Computed values

r2SCAN predicts that a neutral Zn vacancy in CuZn2AlS4 (I-42m) (Zn-rich) has a ΔE<sub>f</sub> without atomic relaxation of 3.42 eV.
r2SCAN+rVV10 gives a (001)-oriented C<sub>8</sub>H<sub>12</sub>MgN<sub>2</sub>O<sub>8</sub> surface (P2<sub>1</sub>/c, no. 14) (terminated by half a layer of O over H, 2 H, O, C, CHO, CH<sub>2</sub>N, MgC<sub>2</sub>O<sub>2</sub>, CH<sub>2</sub>N, CHO, C, O, 2 H, H, 2 O and H) an O surface-atom displacement along the outward normal, referenced to the slab center of -0.07 Å.
r2SCAN gives O<sub>3</sub>W (P-42<sub>1</sub>m, no. 113) a cohesive energy including spin-orbit coupling of 6.32 eV per atom. In the lab, O3W (P21/c) shows a cohesive energy of 2439.8 kJ/mol (standard enthalpy of atomisation at 298 K).
r2SCAN predicts that a (110)-oriented CLu<sub>3</sub>Sn surface (Pm-3m, no. 221) (terminated by half a layer of Lu over LuSnC) has a surface formation energy of 1.50 J/m2.